Calculated properties

r2SCAN+U predicts that Mn2O3 (Pbca) has a valence band edge splitting ΔEv between spin channels of 2.40 eV and a width of the fully spin-polarized energy window above the CBM of 2.16 eV.
r2SCAN gives CuHf₃Pt₂Zn₃ (P-62m, No. 189) a bare Drude plasma energy of 3.72 eV, a smallest eigenvalue of the unscreened plasma frequency tensor of 2.27 eV, a first (lowest) plasmon energy of 14.47 eV, a Q_LSP (−ε′/ε″) at 633 nm of 0.04, a solar absorptivity of the opaque material of 42 % and a luminous transmittance T_lum for a 10 nm thin film of 20 %.
r2SCAN gives K2Na2OsO6 (C2/m) a cohesive energy with SOC of 4.15 eV/atom.
r2SCAN predicts that BaCa₄Mg₅ (P4/mmm, No. 123) has an ε1 at 633 nm of -6.1 and an imaginary part of the dielectric function at 633 nm of 11.
r2SCAN gives C16 NiZr₂ (I4/mcm, No. 140) a plasma energy of 3.07 eV, a Fermi-surface rms average of vF of 2.61 ×10⁵ m/s, an electrical resistivity times electron MFP of 15.2 ×10⁻¹⁶ Ω m², an ωp,min of 2.65 eV, a largest principal value of ωp of 3.25 eV and a resistivity–mean free path product along the best axis of 14.2 ×10⁻¹⁶ Ω m².
r2SCAN+rVV10 gives PaPb₂S₆Y (R3, No. 146) an energy separation ΔE to the next valence band of 0.09 eV.
r2SCAN predicts that PrRuSi (P4/nmm, No. 129) has a DOS at the Fermi level of 0.65 per eV per atom.
HSE06 predicts that KTb(C₂O₄)(SO₄)·H₂O (P2₁/c, No. 14) (remark: 4f levels left out) has a theoretical Eg^dir of 5.06 eV.